Task: estimate the derived from HSE06, and from the study of self-trapping (r²SCAN+rVV10, with the carrier's self-interaction removed) result for orthorhombic Rb3TaSe4 in Pnma, #62.
Answer: theoretical energy gap minus the level depth of the self-trapped hole polaron 2.75 eV

Task: estimate the derived from HSE06, and from the study of self-trapping (r²SCAN+rVV10, with the carrier's self-interaction removed) result for orthorhombic Rb3NbSe4 in Pnma, #62.
Answer: theoretical energy gap minus the level depth of the self-trapped hole polaron 2.47 eV

Q: What does derived from HSE06, and from the study of self-trapping (r²SCAN+rVV10, with the carrier's self-interaction removed) give for monoclinic Na3YCl6?
A: The theoretical energy gap minus the level depth of the self-trapped hole polaron is 3.70 eV.